Simulation summary

With LAK on r2SCAN geometries, we obtain for an O atom (bonded to 1 In and 2 Ga; 3.71 Å from the defect) at interstitial H (charge +1; as a hydroxyl; nearest metals In at 2.5 Å, In at 2.6 Å, Ga at 2.9 Å, In at 3.2 Å and In at 3.5 Å) in amorphous InGaZnO4 with a low mass density of 5.53 g cm⁻³ (remark: such values missed their lab check; a learned potential made the glass; the sign means little, as η is near 1) a quadrupole coupling C_Q of ¹⁷O of 4.77 MHz. Calculations on Zn(C2H5)2 on Mo(110) with 10.7 preadsorbed O atoms per nm² (1.12 nm² cell) with rev-vdW-DF2 (remark: an adsorbed state may be short-lived; the layer has a lower arrangement that the search missed) yield a net Bader charge on the adsorbate of 0.06 e, a work function change on adsorption of -0.65 eV and a highest harmonic wavenumber of the adsorbate of 3026 cm-1. Calculations on the recoil ejection of O from the surface of fluorinated m-HfO2(001), 7.6 F nm⁻² in bridging sites (kick 25° from the outward normal at a random open azimuth to the O atom, which has 2 O-Hf bonds to the surface and lies 0.21 Å below the highest atom, 1.06 nm² cell at 0 K) with r2SCAN molecular dynamics (remark: not checked against measurements; a weaker kick sends it skimming sideways, and might free it in the end) yield a threshold recoil energy of 12.8 eV and a ratio of the threshold recoil energy to the frozen-atom removal energy of 1.31. With RPBE, we obtain for a single Mn adatom on W(110) under 3% of biaxial tension (remark: not checked against measurements; functionals disagree on its spin) a hopping diffusion barrier in the easiest direction of 0.337 eV. With r2SCAN+rVV10, we obtain for the reaction O-H* + La(iPrCp)3 → O-La(iPrCp)2* + iPrCpH (first ligand exchange) on hydroxylated hexagonal La2O3(0001), with 10.0 OH per nm² (1.20 nm² cell) (remark: this method missed its lab check on barriers; a higher saddle may lie on the way) an overall barrier (largest rise from any state to a later one, desorption included) of 1.24 eV. Calculations on an O atom (of a hydroxyl; neighbours Ga at 1.89 Å (which has 4 O), Zn at 2.01 Å (4 O), Zn at 2.25 Å (4 O); H at 1.011 Å; 1.01 Å from the defect) at interstitial H (charge +1; as a hydroxyl; nearest metals Ga at 2.3 Å, Zn at 2.4 Å, Zn at 2.5 Å, Ga at 2.7 Å and Ga at 2.8 Å) in amorphous Ga-Zn oxide (Ga:Zn = 1:1) with r2SCAN with a full core hole (remark: such values missed their lab check; a learned potential made the glass) yield a shift of the onset of the O K-edge absorption (relative to the same atom without the defect) of 1.73 eV and a shift of the centroid of the O K-edge absorption (relative to the same atom without the defect) of 1.01 eV. With r2SCAN on HSE06 geometries, we obtain for cobalt replacing boron in BN in F-43m, No. 216 (charge +1, spin 1/2, about Cs symmetry, nucleus: N with 4 B at 1.54 to 1.57 Å, 3.97 Å from the atom with the most spin) a quadrupole coupling eQVzz/h of ¹⁴N of -0.28 MHz and a net spin on the atom (in its Voronoi cell) of 0.017 electrons. Calculations on gaseous LaCp (name: (cyclopentadienyl)lanthanum) with G0W0@ωB97X-D3(BJ)//ωB97X-D3(BJ) (remark: not checked against measurements; a ground state's spin is unsure; spin-contaminated) yield a binding energy of occupied level 1 (counted from the highest, with levels of like energy grouped) of 5.0 eV, a binding energy of occupied level 2 (counted from the highest, with levels of like energy grouped) of 8.8 eV, a binding energy of occupied level 3 (counted from the highest, with levels of like energy grouped) of 12.7 eV, a binding energy of occupied level 4 (counted from the highest, with levels of like energy grouped) of 13.0 eV, a binding energy of occupied level 5 (counted from the highest, with levels of like energy grouped) of 13.6 eV and a binding energy of occupied level 6 (counted from the highest, with levels of like energy grouped) of 17.4 eV. With PBEsol ΔSCF on r2SCAN+rVV10 geometries, we obtain for an Al atom (bonded to 2 C and Cl, and to F of the surface) of intact adsorbed AlMe2Cl on a-SiO2 (4.1 F/nm²) (coverage 0.69 per nm²) (remark: its lab check passed, but had no case like this; one small patch, and a learned potential made the glass; the surface is metastable, as it has a lower form; its calibration, in a metal, may not carry over; at best metastable, as a reacted form is lower) a core-level Al 2p3/2 binding energy (from the vacuum level of the adsorbate-free surface, calibrated to one measured line) of 79.44 eV. With binary-encounter-Bethe (BEB) theory on G0W0 levels//ωB97X-D3(BJ), we obtain for gaseous GaBr3(NHMe2) (name: tribromo(dimethylamine)gallium) (remark: not checked against measurements) an electron energy at the peak of the ionization cross section of 67 eV. Calculations on a single H trapped at an O vacancy in amorphous In–Mg–O with an In:Mg cation ratio of 5:1 (mean over sites) with HISS (remark: a learned potential made the glass; not checked against measurements; only 6 of 12 sites gave a value; leaves out sites that trap nothing, so probably too deep for the whole film; some of its traps are shallow in r2SCAN, and may ionise in a larger cell) yield a transition level below conduction band (+1/-1) of -0.78 eV and a transition level below conduction band (+1/-1, after any downhill hop at each charge) of -0.83 eV. With one-shot HSE06 on r2SCAN+rVV10 orbitals and geometries, we obtain for a free-standing (111) film of 6 cation layers cut from monoclinic (P21/c) HfO2 (bare, doped with 1 Al for Hf and 1 interstitial H per 49 Å² cell, dopants in the outermost cation layer) (remark: not checked against measurements; the k-mesh can miss a band edge) an ionisation energy (face near the dopants) of 7.40 eV, an ionisation energy (far face) of 7.93 eV, an electron affinity (face near the dopants) of 1.71 eV, an electron affinity (far face) of 2.24 eV and a calculated band gap (counting any surface states) of 5.7 eV.